Computed values

r2SCAN gives the (001) surface of CuSeO3 [P-1] (ending in half a plane of Cu over SeO, from the bulk band edges) an EA of 4.8 eV.
r2SCAN predicts that the (100) Pt₂S₄Sr surface [#11] (top layer S, then S and 2 Pt, from the bulk band edges) has an EA of 4.7 eV.